First-principles data

* BaPbNb2O6 [I4/mmm]: DFT-LDA density of electronic states g(E) within roughly 0.4 eV on either side of the Fermi level 0.301 states/eV per atom
* Ta2Si4C5 [R-3m]: r2SCAN meta-GGA density of electronic states g(E) within roughly 0.4 eV on either side of the Fermi level 0.167 states/eV per atom
* hexagonal Co7Si4 [P-6m2], spins antiparallel between neighbouring (11-20) planes: DFT-LDA (remark: doubtful: the average over energy may be far from the value at the Fermi level itself, and can even change the other way) density of electronic states g(E) within roughly 0.4 eV on either side of the Fermi level 1.103 states/eV per atom
* WSe3 [P-421m]: DFT (PBE) density of electronic states g(E) within roughly 0.4 eV on either side of the Fermi level 0.606 states/eV per atom